{"formula": "trigonal NiAu₂GaO₄", "sg": "#164", "xc": "r2SCAN+U", "resistivity times mean free path along worst axis [×10⁻¹⁶ Ω m²]": 120}
{"formula": "Cs3Sm2TbSe6", "sg": "C2/m", "xc": "HSE06", "remark": "4f levels left out", "computed band gap [eV]": 2.5}
{"formula": "tetragonal Sc₂PtGe₂", "sg": "#127", "xc": "r²SCAN", "mean Bader basin volume (Sc) [Å³]": 11.5, "mean Bader basin volume (Pt) [Å³]": 25.6, "mean Bader basin volume (Ge) [Å³]": 19.9}
{"formula": "triclinic Bi₂S₆O₂₁", "sg": "#2", "xc": "r²SCAN", "mean Bader charge (Bi) [e]": 2.31, "mean Bader charge (S) [e]": 4.01, "mean Bader charge (O) [e]": -1.37}
{"formula": "monoclinic Pd₅Se", "sg": "#12", "xc": "r²SCAN", "resistivity times mean free path along worst axis [×10⁻¹⁶ Ω m²]": 14.2}
{"formula": "monoclinic Rb₂TcBr₄F₂", "sg": "#12", "xc": "r2SCAN+rVV10 shifted to the HSE06 gap", "refractive index at 589 nm (nearly perpendicular to the bc plane)": 1.72, "refractive index at 589 nm (at 9° from c)": 2.04, "refractive index at 589 nm (nearly perpendicular to the ac plane)": 2.05}
{"formula": "Nb2Ni9Au", "sg": "P4/mmm", "xc": "r²SCAN", "plasma frequency [eV]": 2.72, "rms Fermi velocity [×10⁵ m/s]": 3.63, "resistivity times mean free path [×10⁻¹⁶ Ω m²]": 26.3, "lowest plasma frequency [eV]": 1.66, "highest plasma frequency [eV]": 3.11, "resistivity times mean free path along best axis [×10⁻¹⁶ Ω m²]": 20.4}
{"formula": "orthorhombic La₂MgH₈", "sg": "#71", "xc": "r²SCAN", "r2SCAN gap without the coupling [eV]": 1.85}
{"formula": "KCaGeBr5", "sg": "C2/c", "xc": "r2SCAN + SOC", "valence spin splitting [meV]": 0.00, "valence spin splitting coefficient α [eV Å]": 0.00, "conduction spin splitting [meV]": 0.00, "conduction spin splitting coefficient α [eV Å]": 0.00}
{"formula": "tetragonal BaPtAgSb₂", "sg": "#129", "xc": "r2SCAN+rVV10", "electrons per atom (filled shells, Ba 5p)": 6.0, "band centre from the Fermi level (filled shells, Ba 5p) [eV]": -13.60, "electrons per atom (filled shells, Pt 5d)": 9.1, "band centre from the Fermi level (filled shells, Pt 5d) [eV]": -3.68, "electrons per atom (filled shells, Ag 4d)": 9.8, "band centre from the Fermi level (filled shells, Ag 4d) [eV]": -4.83}
{"formula": "orthorhombic V₆CoRh₅", "sg": "#71", "xc": "r²SCAN", "mean Bader basin volume (V) [Å³]": 9.9, "mean Bader basin volume (Co) [Å³]": 13.3, "mean Bader basin volume (Rh) [Å³]": 17.2}
{"formula": "cubic Sc₂NiRh", "sg": "#225", "xc": "r²SCAN", "electrons per atom (filled shells, Sc 3d)": 1.9, "band centre from the Fermi level (filled shells, Sc 3d) [eV]": -2.47, "electrons per atom (filled shells, Ni 3d)": 8.9, "band centre from the Fermi level (filled shells, Ni 3d) [eV]": -2.01, "electrons per atom (filled shells, Rh 4d)": 8.4, "band centre from the Fermi level (filled shells, Rh 4d) [eV]": -3.01}